crystal & space group & case & experiment & method & remark & result \\
\hline
Al2 Nb1 O12 Sr4 Ta1 & I4/mmm & - & - & GGA-PBEsol & doubtful & electron band mass 0.41 m0 \\
C1 Hf1 N1 Ti1 & P3m1 & - & - & GGA-PBEsol & - & product of resistivity and electron mean free path in the ab plane 14.23 10⁻¹⁶ Ω m²; product of resistivity and electron mean free path along the c direction 8.069 10⁻¹⁶ Ω m² \\
Co1 Mn1 Ni6 & P4/mmm & +2% strain applied along the [001] axis & - & MACE-MPA-0 (machine-learned potential) & - & average volume per atom 11 Å³/atom \\
N5 Nb4 Ta1 & R$\bar{3}$m & - & - & PET-OMat-S (machine-learned potential) & - & elastic stiffness coefficient c$_{44}$ 148.3 GPa \\
Ga2PAs & P-4m2 & - & - & GGA-PBE & - & average volume per atom 22 Å³/atom \\
In2S3 & R-3c & +3% biaxial strain in the (11-20) plane & unstrained In2S3 (β, tetragonal, spinel type, I41/amd): smallest direct gap = 2.03 eV & HSE06@PBE & - & calculated minimum vertical band gap 1.274 eV \\
Ag1 Au1 Sn1 & I4/mmm & +3% strain applied along the [110] axis & - & r²SCAN & - & N(E) within ~0.2 eV of E$_F$ 0.326 states/eV per atom \\
Hg2 Te3 Zn1 & Imm2 & +1% strain applied along the [010] axis & - & LDA & - & average volume per atom 32 Å³/atom \\
Cr1 Si6 Zr2 & C222 & biaxial ε$_∥$ = -2.4%, (100) plane & - & MACE-MPA-0 (machine-learned potential) & - & E$_{strained}$ − E$_{unstrained}$ 19.35 meV per atom; mean in-plane normal stress in the tension-positive convention -9.141 GPa \\
half-Heusler CoMnSb & F$\bar{4}$3m & - & - & GGA-PBE & - & N(E) within ~0.2 eV of E$_F$ 0.579 states/eV per atom; mean Fermi velocity ⟨v$_F$⟩ 3.316 10⁵ m/s; spin polarization near E$_F$ 90.29 %; max. atomic spin moment m$_s$ 3.128 μB \\
Ge4 S1 Se3 & Pm & biaxial ε$_∥$ = +1%, (001) plane & - & rev-vdW-DF2 & - & average volume per atom 23 Å³/atom \\
Hf2 N5 Ti2 Zr1 & R$\bar{3}$m & - & - & MACE-MPA-0 (machine-learned potential) & - & lowest zone-center optical phonon frequency (negative if imaginary) 81.45 cm^-1 \\
hafnium germanate (HfGeO$_4$) & P$\bar{4}$m2 & in the HfZrO$_4$ lattice & - & GGA-PBEsol & - & calculated bandgap energy 0.2 eV \\
NaSb & P4/mmm & - & - & GGA-PBEsol & doubtful & N(E) within ~0.2 eV of E$_F$ 0.315 states/eV per atom \\
Hf1 N4 Ti1 Zr2 & Pmm2 & biaxial ε$_∥$ = -3%, (001) plane & - & MACE-MPA-0 (machine-learned potential) & - & E$_{strained}$ − E$_{unstrained}$ 32.36 meV per atom; mean in-plane normal stress in the tension-positive convention -15.65 GPa \\
Co2 K2 O7 Zn4 & Pnnm & - & - & PBE+U & - & magnetic moment 0.0 μB/atom \\